Within transition-state theory on ωB97M-V//r2SCAN+rVV10, the reaction C3H9Si* + H2 → C3H10Si + H* at a full inhibitor layer of (dimethylamino)trimethylsilane (bound by SiMe3(NMe2) + H* → SiC3H9* + C2H7N; 2.8 per nm²) on amorphous SiO2 with 4.1×10¹⁴ OH/cm² (1.45 nm² cell, gas at 10 Pa) (remark: r2SCAN+rVV10 missed its lab check on layers' densities and losses; one patch of a glass that a learned potential made; the slab has a lower form) is found to have a Arrhenius activation energy of the reaction from the adsorbed state (250 °C) of 2.60 eV, a log10 of the rate constant of the reaction from the adsorbed state in s⁻¹ (250 °C) of -16.0, a log10 of the reverse rate constant in s⁻¹ (250 °C) of -4.2, a log10 of the rate constant of desorption of the gaseous product in s⁻¹ (250 °C) of 12.8 and a log10 of the reaction probability per collision (250 °C) of -27.6.